Calculated properties

[r2SCAN ΔSCF on r2SCAN+rVV10 geometries] clean C54 TiSi2(001) surface, surface Si atom (bonded to 2 Si and 4 Ti, and to O and Mo of the adsorbate; 0.2 Å below the adsorbate-free surface's top heavy atom) beside reacted MoO2Cl2 (split into ClMoO2 (on Si and Ti) and Cl (on Ti)), adsorbed at a surface density of 0.64 × 10¹⁴ per cm² (remark: its lab check passed, but had no case like this; the thin slab distorts; the surface is metastable, as it has a lower form; other products may be lower): core-level Si 2p3/2 binding energy (from the Fermi level, calibrated to one measured line) = 99.58 eV, core-level Si 2p3/2 binding-energy shift (relative to the substrate's own line) = 0.61 eV, initial-state part of the Si 2p3/2 shift (relative to the substrate's own line) = 0.44 eV, final-state (screening) part of the Si 2p3/2 shift (relative to the substrate's own line) = 0.17 eV
[harmonic transition-state theory on rev-vdW-DF2] CCN* dissociation into CN* and C* on the Al/Sc-terminated Al3Sc(111) surface (remark: this method missed its lab check on barriers; an adsorbed atom has sunk below the surface; the surface itself rearranges): log10 of the backward rate constant in s⁻¹ (300 °C, per site at unit coverages) = -1.0
[scalar-relativistic r2SCAN] Mg–Zr pair (neutral atoms, isolated), head-on impact, CM-frame energies, lowest electronic state obtained (remark: not checked against measurements): distance of closest approach (at 300 eV) = 0.717 Å, distance of closest approach (at 1000 eV) = 0.4978 Å, distance of closest approach (at 3000 eV) = 0.3252 Å
[r2SCAN ΔSCF on r2SCAN+rVV10 geometries] hydroxylated monoclinic HfO2(-111), with 2.3 terminal OH and 2.3 bridging OH per nm², C atom (in C13H17HfO; bonded to 3 H and C; one of 2 alike) of the adsorbed product of the step O-H* + Hf(MeCp)2Me(OMe) → O-Hf(MeCp)2(OMe)* + CH4, coverage 0.76 per nm² (remark: not checked against measurements; the product may have lower forms): core-level C 1s binding-energy shift (relative to C bonded to 3 H and C in gaseous Hf(MeCp)2Me(OMe)) = -0.19 eV, initial-state part of the C 1s shift (relative to C bonded to 3 H and C in gaseous Hf(MeCp)2Me(OMe)) = 0.69 eV, final-state (screening) part of the C 1s shift (relative to C bonded to 3 H and C in gaseous Hf(MeCp)2Me(OMe)) = -0.88 eV
[RPBE//rev-vdW-DF2] conversion of the ring substituent C(CH2)(CH3) to C(CH2)2 in adsorbed cyclo[C(C(CH2)(CH3))CHCHC(CH3)CHCH], with release of H* onto Ru(10-15) (remark: not checked against measurements): reaction energy (each species adsorbed separately) = 0.07 eV
[transition-state theory on PBE0-D3(BJ)] gas-phase reaction SiH3(NiPr2) + NH3 → SiH2(NH2)(NiPr2) + H2 (remark: not checked against measurements; the barrier from the reactants' complex may be much higher): log10 of the rate per molecule in s⁻¹ under 100 Pa of the co-reactant (200 °C) = -13.7, log10 of the rate per molecule in s⁻¹ under 100 Pa of the co-reactant (300 °C) = -11.0, log10 of the rate per molecule in s⁻¹ under 100 Pa of the co-reactant (400 °C) = -9.1
[r2SCAN+rVV10] bare Cu(111), full inhibitor layer of diethyl sulfide (bound by Et2S → C4H9S* + ½ H2), 1.48 nm² cell, 2.7 molecules per nm² (remark: the full layer is unfavourable at 200 °C and 100 Pa): diameter of the widest opening once the most weakly held molecule is removed = 5.0 Å, fraction of the surface covered by the molecules' van der Waals spheres = 0.89, diameter of the widest opening = 1.5 Å, mean height of the molecules' top atoms above the surface = 4.5 Å
[r2SCAN on HSE06 geometries] monoclinic O2Zr [P21/c], aluminum atom occupying a zirconium lattice site (AlZr), charge +1, spin 1, about C1 symmetry, nucleus: O with 1 Al at 1.98 Å and 3 Zr at 2.20 to 2.64 Å, 3.05 Å from the atom with the most spin (remark: a lower, rearranged state exists): quadrupole coupling eQVzz/h of ¹⁷O = -1.72 MHz, net spin on the atom (in its Voronoi cell) = 0.098 electrons